Simulation summary

bare β-Si3N4(0001), surface N atom (bonded to 2 Si, and to Hf of the adsorbate; 0.2 Å below the adsorbate-free surface's top heavy atom; one of 3 alike) beside intact adsorbed Hf(NEtMe)4, coverage 0.67 per nm² by PBEsol ΔSCF on r2SCAN+rVV10 geometries (remark: its lab check passed, but had no case like this; the surface is metastable, as it has a lower form; partly dissociated, with a bond stretched by over 18%) => E_B(N 1s) (adsorbate-free surface E_vac = 0, calibrated to one experimental line) 402.14 eV, ΔBE(N 1s) vs. the substrate peak -0.67 eV
the reaction SiH2I2* → SiHI2* + H* on Si-terminated TaSi2(10-12) precovered with 7.9 CH3O per nm², 1.53 nm² cell by rev-vdW-DF2 (remark: not checked against measurements; the surface itself rearranges; the layer rearranges into a lower form than its reference; an adsorbed state may be short-lived; it may split as it lands; the layer has a lower arrangement that the search missed; the search may have missed a lower arrangement of the layer; may include a further rebuilding of the surface) => reaction energy at infinite separation of the adsorbed species -0.07 eV
wurtzite aluminum nitride, Cl dopant on a N site, M_tot = 0 μ_B at q = +2, M_tot = 1 μ_B at q = +1 by HISS (remark: such values missed their lab check) => vertical photoionization energy for electron emission from charge state +1 2.86 eV, vertical emission energy for radiative hole capture at charge state +1 3.76 eV
Si vacancy near the HfO₂/Si(001) interface, 4.6 Å into the Si from interface 2, the lower (001) face of Si against HfO2, at a site bonded to 4 Si by HSE06 (remark: one site in one model; a nearby site is lower; a lower state of another sort isn't counted; the defect moves or rebonds away from this site; not converged with the cell's size; this method missed its lab check) => effective Hubbard correlation energy U of the defect at charge 0 1.05 eV, effective Hubbard correlation energy U of the defect at charge -1 0.06 eV